[r2SCAN+D3(BJ)] Sb4Se3Te3 in P-1, triclinic, neutral interstitial Sb (Sb_i), 30-atom cell, from the pure elements (remark: doubtful: it includes the strain energy of another functional's geometry): formation energy E_f = 1.98 eV
[GGA-PBEsol] SnSi2CGe2 in Imm2, orthorhombic (remark: doubtful: it includes the strain energy of another functional's geometry): E_f = 0.19 eV/atom
[r²SCAN] SnPb3C2Ge2 in P3m1, trigonal: N(E) within ~0.2 eV of EF = 0.216 states/eV per atom
[SevenNet-l3i5 (machine-learned potential)] In2GaAlO6 in R3, rhombohedral, neutral In-on-Al antisite (In_Al), 40-atom cell, from the pure elements: formation energy E_f = 4.03 eV
[GGA-PBE] Ga2NAs in Pmn21, orthorhombic: volume = 17.0 A^3/atom
[LDA] Nb3B2 in P4/mbm, O substituting for B, 1 in 12: substitution energy = -0.85 eV
[GGA-PBEsol] ZnCdS2 in P-4m2: crystal density = 4.604 g cm⁻³, mean nearest-neighbor separation = 2.380 Å, mean separation ⟨d⟩ between cadmium and its 4 closest neighbors = 2.508 Å, mean separation ⟨d⟩ between zinc and its 4 closest neighbors = 2.338 Å
[rigid-ion Morse (force field)] (0 0 1)-oriented B1 ZnO surface, 12.8 Å film: specific surface energy = 1.01 J/m2
[r2SCAN+D3(BJ)] (11-20)-oriented CsBrF6 surface in R-3, rhombohedral, 4.0 Å film: ionisation energy = 8.30 eV
[GGA-PBEsol] CoCuAl3 in P3m1, (11-20) surface, 6.1 Å film: calculated band gap = 0.00 eV
[GGA-PBE] Ga4P3As in Amm2, neutral Ga vacancy (next to 4 P), 32-atom cell: maximum site-projected spin moment = 0.095 Bohr magnetons
[GGA-PBEsol] (1 0 0)-oriented Mg4ZnO5 surface in C2/m, monoclinic, 12.9 Å film: ionisation energy = 4.31 eV